DFT results

| Compound | Theory | Remark | E_b of the adatom relative to the free atom (negative = bound) [eV] |
|---|---|---|---|
| single Sn adatom on the Nb(110) surface | r2SCAN+rVV10 | this method missed its lab check on metal adatoms | -4.212 |